* BaYNO in P4/mmm: BLYP (remark: without LO-TO splitting) top zone-centre optical mode 384 cm⁻¹
* NbVMo2 in #225: HSE (remark: without LO-TO splitting) top zone-centre optical mode 284 cm⁻¹